Crystal, Symmetry, Method, Result
rhombohedral Ca1 Cs2 F12 Zn3, "R-3m, #166", r2SCAN meta-GGA, mean Bader charge (Cs) 0.95 e; mean Bader charge (Ca) 1.69 e; mean Bader charge (Zn) 1.69 e; mean Bader charge (F) -0.72 e
monoclinic In4 S7 Sn1, "Pc, #7", r²SCAN+rVV10, mean Bader charge (In) 1.32 e; mean Bader charge (Sn) 1.06 e; mean Bader charge (S) -0.90 e
rhombohedral Ba2 Ga1 P1 Pd6, "R-3m, #166", r2SCAN meta-GGA, mean Bader charge (Ba) 1.33 e; mean Bader charge (Pd) -0.46 e; mean Bader charge (Ga) 0.37 e; mean Bader charge (P) -0.28 e
rhombohedral Cl6 In1 Na2 Sb1, "R3, #146", r²SCAN+rVV10, mean Bader charge (Na) 0.88 e; mean Bader charge (In) 0.82 e; mean Bader charge (Sb) 1.70 e; mean Bader charge (Cl) -0.71 e
orthorhombic Br3 Cd1 H4 N1, "Pnma, #62", r²SCAN+rVV10, mean Bader charge (N) -1.14 e; mean Bader charge (H) 0.48 e; mean Bader charge (Cd) 1.09 e; mean Bader charge (Br) -0.62 e
triclinic B1 Ba1 Fe1 O9 P2, "P-1, #2", r²SCAN+U, mean Bader charge (Ba) 1.70 e; mean Bader charge (Fe) 2.01 e; mean Bader charge (B) 2.45 e; mean Bader charge (P) 3.88 e; mean Bader charge (O) -1.55 e
orthorhombic Rh1 S3 Y4, "Cmmm, #65", r2SCAN meta-GGA, mean Bader charge (Y) 1.75 e; mean Bader charge (Rh) -2.19 e; mean Bader charge (S) -1.61 e
BaYAlSe4, P21/m, r²SCAN+rVV10, mean Bader charge (Ba) 1.50 e; mean Bader charge (Y) 1.99 e; mean Bader charge (Al) 2.25 e; mean Bader charge (Se) -1.43 e
tetragonal Co8 La3 P8 Sr1, "P4/mmm, #123", r2SCAN meta-GGA, mean Bader charge (Sr) 1.42 e; mean Bader charge (La) 1.55 e; mean Bader charge (Co) 0.10 e; mean Bader charge (P) -0.85 e
rhombohedral Au9 Ba1 Ca2, "R-3m, #166", r2SCAN meta-GGA, mean Bader charge (Ba) 1.37 e; mean Bader charge (Ca) 1.45 e; mean Bader charge (Au) -0.48 e
triclinic C20H28Cd3N2O20, "P-1, #2", r²SCAN+rVV10, mean Bader charge (N) -1.19 e; mean Bader charge (H) 0.43 e; mean Bader charge (Cd) 1.40 e; mean Bader charge (C) 0.57 e; mean Bader charge (O) -1.26 e
triclinic Ag1 Cr1 O8 P2, "P-1, #2", r²SCAN+U, mean Bader charge (Ag) 1.10 e; mean Bader charge (Cr) 2.18 e; mean Bader charge (P) 3.88 e; mean Bader charge (O) -1.38 e
monoclinic Al2 Sn4 Y3, "C2/m, #12", r2SCAN meta-GGA, mean Bader charge (Y) 1.57 e; mean Bader charge (Al) 0.62 e; mean Bader charge (Sn) -1.49 e
rhombohedral Ni3 O6 Pd1, "R3, #146", r²SCAN+U, mean Bader charge (Ni) 1.43 e; mean Bader charge (Pd) 1.50 e; mean Bader charge (O) -0.97 e
Cu3Se2Cl, Cc, r2SCAN meta-GGA, mean Bader charge (Cu) 0.56 e; mean Bader charge (Se) -0.53 e; mean Bader charge (Cl) -0.62 e
monoclinic As6 Cr1 Fe2, "P2/m, #10", r2SCAN meta-GGA, mean Bader charge (Cr) 0.91 e; mean Bader charge (Fe) 0.37 e; mean Bader charge (As) -0.28 e
Ba2AgO2Cl2, I4/mmm, r2SCAN meta-GGA, mean Bader charge (Ag) 0.85 e; mean Bader charge (Ba) 1.58 e; mean Bader charge (O) -1.20 e; mean Bader charge (Cl) -0.81 e
hexagonal Ag1 Al2 Pt1 Ti2, "P-6m2, #187", r2SCAN meta-GGA, mean Bader charge (Ti) 1.27 e; mean Bader charge (Pt) -3.22 e; mean Bader charge (Ag) -1.99 e; mean Bader charge (Al) 1.34 e
monoclinic B2 Ce4 N5, "C2/m, #12", r2SCAN meta-GGA, mean Bader charge (Ce) 1.79 e; mean Bader charge (B) 1.19 e; mean Bader charge (N) -1.91 e
tetragonal La1 Mg2 Zn4, "I4/mmm, #139", r2SCAN meta-GGA, mean Bader charge (La) 1.35 e; mean Bader charge (Mg) 1.49 e; mean Bader charge (Zn) -1.08 e
trigonal Mg1 Y2 Zn3, "P-3m1, #164", r2SCAN meta-GGA, mean Bader charge (Y) 1.47 e; mean Bader charge (Mg) 1.48 e; mean Bader charge (Zn) -1.47 e
CsNaThF6, P-3, r2SCAN meta-GGA, mean Bader charge (Cs) 0.93 e; mean Bader charge (Na) 0.91 e; mean Bader charge (Th) 3.04 e; mean Bader charge (F) -0.81 e
orthorhombic Cu4 Sn4 Sr3, "Immm, #71", r2SCAN meta-GGA, mean Bader charge (Sr) 1.40 e; mean Bader charge (Cu) -0.43 e; mean Bader charge (Sn) -0.62 e
rhombohedral Ba2 Bi1 Ga1 O6, "R-3m, #166", r2SCAN meta-GGA, mean Bader charge (Ba) 1.62 e; mean Bader charge (Bi) 2.54 e; mean Bader charge (Ga) 1.98 e; mean Bader charge (O) -1.29 e
monoclinic Al1 S6 Sn4, "Cc, #9", r²SCAN+rVV10, mean Bader charge (Al) 2.34 e; mean Bader charge (Sn) 1.11 e; mean Bader charge (S) -1.13 e
tetragonal Ga2 Mg1 Zr2, "P4/mbm, #127", r2SCAN meta-GGA, mean Bader charge (Mg) 1.45 e; mean Bader charge (Zr) 1.15 e; mean Bader charge (Ga) -1.87 e
orthorhombic N2 Sn5 Sr6, "Pmmn, #59", r2SCAN meta-GGA, mean Bader charge (Sr) 1.38 e; mean Bader charge (Sn) -0.92 e; mean Bader charge (N) -1.83 e
rhombohedral Se1 Ta1, "R-3m, #166", r²SCAN+rVV10, mean Bader charge (Ta) 0.77 e; mean Bader charge (Se) -0.77 e
hexagonal Ga1 Ge5 Mn6 Y1, "P-6m2, #187", r2SCAN meta-GGA, mean Bader charge (Y) 1.64 e; mean Bader charge (Mn) 0.31 e; mean Bader charge (Ga) -0.09 e; mean Bader charge (Ge) -0.68 e
Ti13S24, P-1, r2SCAN meta-GGA, mean Bader charge (Ti) 1.81 e; mean Bader charge (S) -0.98 e
orthorhombic B2 Ba1 Be2 O6, "Fddd, #70", r2SCAN meta-GGA, mean Bader charge (Ba) 1.68 e; mean Bader charge (Be) 1.76 e; mean Bader charge (B) 2.42 e; mean Bader charge (O) -1.67 e
CsGd(SO4)2, P-3, r2SCAN meta-GGA, mean Bader charge (Cs) 0.93 e; mean Bader charge (Gd) 2.33 e; mean Bader charge (S) 4.11 e; mean Bader charge (O) -1.44 e